Simulation summary

Al1 C1 N1 Si1 (P3m1, no. 156) | PBEsol | lowest Γ-point phonon frequency excluding acoustic modes (imaginary reported as negative) 242.2 1/cm | average high-frequency dielectric constant 5.837 | isotropically averaged linear thermal expansion coefficient (TEC) at room temperature 2.660 ppm/°C | linear thermal expansion coefficient perpendicular to the c axis at room temperature 2.731 ppm/°C | linear thermal expansion coefficient parallel to the c axis at room temperature 2.519 ppm/°C | Grüneisen parameter at room temperature 0.723
Ca2HfZrP4 (P2/m) | PET-OMat-S (machine-learned potential) | enthalpy of formation -1.28 eV/atom
C2 In3 (R$\bar{3}$m, no. 166) | r2SCAN | volume 16.1 A^3/atom
Cu1 Se2 Ti3 Zr3 (P$\bar{6}$2m, no. 189) | HSE06 | electronic density of states near the Fermi level (within about 0.2 eV) 0.377 states/eV per atom
Ga4 Nb1 Zr1 (F$\bar{4}$3m, no. 216) | r2SCAN | volume 16.2 A^3/atom
Al3 Ca2 Mg1 (R$\bar{3}$m, no. 166) | BLYP | electronic density of states near the Fermi level (within about 0.2 eV) 0.557 states/eV per atom
Cr1 Fe4 Pd1 (F$\bar{4}$3m, no. 216) | MACE-MPA-0 (machine-learned potential) | K$_0$ 196 GPa
ordered Ba$_{0.25}$Sr$_{0.75}$O (Pm$\bar{3}$m, no. 221) | HLE17 | calculated E$_g$ 3.72 eV
NaScS2 (P-3m1) | PET-OMat-S (machine-learned potential) | elastic constant C$_{44}$ 20.78 GPa | ν (Hill average) 0.251 | polycrystalline longitudinal elastic wave velocity v$_l$ 5.871 km/s | transverse acoustic velocity v$_T$ in polycrystalline form 3.384 km/s | Debye temperature from elastic constants 407.4 K
Ag1 Ca1 Si2 Zn1 (I$\bar{4}$m2, no. 119), ε$_{biax}$ = +3% in the (001) plane, all other strains zero | LDA (remark: without LO-TO splitting) | highest optical phonon frequency at Γ 441 1/cm
Mo5 Ta1 Ti2 (I4/mmm, no. 139) | HSE06 (remark: doubtful: it includes the strain energy of another functional's geometry) | enthalpy of formation -0.06 eV/atom
In1 O2 Rb1 (R3m, no. 160), using the KInO$_2$ cell parameters | mBJ | calculated direct gap E$_g$,dir 4.492 eV